First-principles data

When [Si(C6H5O3)(OH)3](aq) (tetrahedral, singlet, ligand bound by 1 phenolic O; ligand, in any protonation state: maltolate) is calculated with ωB97M-V/SMD//B3LYP-D4 with no outer waters, the IAO-derived charge on the silicon atom is 1.94 e, the intrinsic atomic orbital charge on the maltolate ligand is -0.45 e, the mean q_IAO per OH ligand is -0.50 e and the most positive H atomic charge (IAO) is 0.424 e.